{"formula": "Y₂TiNiO₆", "sg": "P2₁/c", "xc": "RPBE", "remark": "doubtful: it includes the strain energy of another functional's geometry", "E_mix (ref. YTiO₃ and YNiO₃, both Pnma) [meV per atom]": -170.1}